Simulation summary

HSE06 on r2SCAN+rVV10 geometries gives orthorhombic Pca2₁ ZrO2 ((011)-oriented layer strained biaxially by -1%, whole-crystal polarization flip in which oxygen goes through the planes of metal atoms, by way of Pbcm) a computed Eg (at the transition state) of 5.62 eV.

PBEsol ΔSCF on r2SCAN+rVV10 geometries gives a surface Hf atom (bonded to 7 O, and to F of the adsorbate; 1.6 Å below the adsorbate-free surface's top heavy atom) beside intact adsorbed SiF2 on amorphous HfO2 with 6.7 OH per nm² (coverage 0.84 per nm²) (remark: its lab check passed, but had no case like this; one small patch, and a learned potential made the glass; its calibration, in a metal, may not carry over; less sure for a transition metal in a compound) a Hf 4f7/2 core ionization energy (relative to the vacuum level of the surface with no adsorbate, calibrated using one experimental peak) of 21.11 eV.

HISS predicts that a titanium dopant on a zinc site in zinc-blende ZnS in F-43m, cubic (M_tot = 0 μ_B at q = +2, M_tot = 1 μ_B at q = +1) (remark: this method missed its lab check) has a (2+/+) charge transition level above the VBM of 0.47 eV and a (2+/+) charge transition level below the CBM of 3.45 eV.

HSE06 ΔSCF on r2SCAN+rVV10 geometries gives a surface Si atom (bonded to 2 Si and Ge, and to Cl of the adsorbate; 0.7 Å below the adsorbate-free surface's top heavy atom) beside intact adsorbed HfCl4 on clean p(2×2)-reconstructed Si0.5Ge0.5(100) surface with asymmetric dimers (adsorbate coverage of 0.82 per nm²) (remark: its lab check passed, but had no case like this; one random arrangement of the alloy) a Si 2p3/2 core ionization energy (relative to the vacuum level of the surface with no adsorbate, calibrated using one experimental peak) of 104.97 eV and a Si 2p3/2 binding energy shift relative to the substrate peak of 0.75 eV.

rev-vdW-DF2 gives CH3O adsorbed on Ru(0001) precovered with 5.9 C2H5 per nm² (1.02 nm² cell) (remark: this method missed its lab check on clean surfaces) an E_form (ref. CH4(g), H2O(g), H2(g)) of 1.15 eV and a change in E_ads with respect to the pristine surface (positive = less strongly bound) of 0.80 eV.

ωB97X-D3(BJ) predicts that the reactant complex of the gas-phase abstraction TaH3Cp2 + Br → TaH2Cp2 + HBr (doublet spin state) has a S − ΣS(free reactants) at 298 K, 1 bar of -102.8 J/(mol K), a Σq_Hirshfeld (atoms of reactant 1) of -0.05 e and an excess of spin-up over spin-down electrons on the first reactant's atoms of 0.01.

RPBE on r2SCAN geometries gives silver interstitial in amorphous ZrB2 (initially placed in the largest voids and relaxed, averaged over sites) (remark: the same calculation in r2SCAN missed its lab check; a learned potential made the glass; single hops understate the barrier to diffusion) a minimum single-hop barrier of 2.66 eV and a saddle-point solution energy of the lowest-barrier hop vs. bulk Ag of 3.93 eV.

r2SCAN gives C_O with added H near the a-Al2O3/a-InGa3Zn2O8 interface (1.8 angstroms inside the InGa3Zn2O8 (amorphous) from interface 1) (remark: one site in one model; includes a wider rearrangement of the stack; an unsure charge correction; not checked against measurements) a hydrogen binding energy (positive when bound, relative to the free atom) for a charge-conserving reaction at q = +2 of 1.42 eV.

r2SCAN gives an O atom (bonded to 4 Zn; 3.10 Å from the defect) at an O vacancy holding one H (charge -1; as H on metal; the missing O was bonded to 4 Zn; nearest metals Zn at 1.7 Å, Zn at 2.0 Å, Zn at 2.3 Å, Zn at 2.7 Å and Zn at 3.3 Å) in amorphous gallium-zinc oxide (1:2 Ga:Zn) (remark: not checked against measurements; a learned potential made the glass; it may ionize in a larger cell; metals trap two of the electrons, and in HSE06 such forms are almost never as stable as charge +1; includes a lasting rearrangement of the glass; without the cell's charged background, about 0.2 eV higher per unit of positive charge; with the core hole its sign may differ) a ΔEB(O 1s, initial state) with respect to the pristine-film O average of 0.30 eV and a change in the atom's initial-state O 1s binding energy on introducing the defect of 0.08 eV.

rev-vdW-DF2 gives CH3CH2I(a) → CH3CHI(a) + H(a) on the Mo(110) surface with a preadsorbed chlorine density of 8.9 atoms/nm² (in-plane cell area 1.12 nm²) (remark: this method missed its lab check on clean surfaces' barriers; the layer rearranges into a higher form than its reference, and a lower one may exist) an Ea from the adsorbed reactant of 1.90 eV, a reverse barrier height, Eb,rev, from products at infinite separation on the surface of 0.47 eV and an ETS relative to the gas-phase reactant of 1.57 eV.

r2SCAN+rVV10 predicts that the etch step (*O)3SiF + HCl(g) → (*O)2SiClF + *OH (HCl breaking the Si-O back bond) on α-quartz SiO2(10-10) with 7.6 vicinal silanols per nm² (1.31 nm² cell) (remark: charges from the smooth valence density) has a Bader charge of the reacting O atom at the transition state of -1.54 e, a Bader charge of the reacting Si atom at the transition state of 3.22 e, a Bader charge of the reacting Cl atom at the transition state of -0.69 e and a Bader charge of the reacting H atom at the transition state of 0.66 e.

PBEsol on r2SCAN geometries gives dissolved Hf in ZrC in Fm-3m (rich limits set by the pure elements or spontaneous vacancies, ignoring other compounds) (remark: the same calculation in r2SCAN missed its lab check; this route is in doubt) an equilibrium Ea for Zr-vacancy-assisted diffusion from the ground-state site, Zr-rich of 12.37 eV and a C-rich equilibrium activation enthalpy of diffusion via V_Zr, with its most stable site as the zero of energy of 11.41 eV.

rev-vdW-DF2 gives the band of the Si-B stretch of BH2 bonded to Si (one mode per cell) at the reacting site after the step BH3(g) → BH2* + H* (at two neighbouring top atoms (bare Si and bare Si)) on Si(111) slab with H atoms on the remaining surface sites (in-plane cell area of 1.2 nm²) (remark: the product may have lower forms) a d_avg of the bonds involved in the stretching mode of 1.980 Å.

PBEsol on r2SCAN geometries gives lanthanum interstitial in amorphous Na2Si2O5 (defect charge +3, EF at mid-gap, mean over cells (lowest-energy site in each)) (remark: not checked against measurements; a learned potential made the glass) an incorporation energy with respect to bulk La of -4.05 eV and an insertion energy relative to an isolated La atom of -8.79 eV.

r2SCAN+rVV10 gives Al,V co-doped antipolar orthorhombic Pbca ZrO2 with 6.25% Al and 6.25% V on the cation sites (zero external stress, random alloy modelled by one Zr28Al2V2O64 SQS) an Al effective coordination number of 5.5, an average bond length lav of Al of 1.964 Å, a Zr effective coordination number of 6.7, an average bond length lav of Zr of 2.142 Å, a V effective coordination number of 5.1 and an average bond length lav of V of 1.899 Å.

r2SCAN+rVV10 predicts that the P21/c monoclinic phase of HfO2 with Si dopants on 6.25% of cation sites and Ti co-dopants on 6.25% (zero external stress, random alloy modelled by one Hf28Si2Ti2O64 SQS) (remark: a more distorted form of the stress-free monoclinic phase is lower) has an εr^S (static, mean) of 19.2, a lowest principal static κ at fixed strain of 15.5, a second-largest principal static permittivity at constant strain of 19.7 and a largest principal static εr at constant strain of 22.5.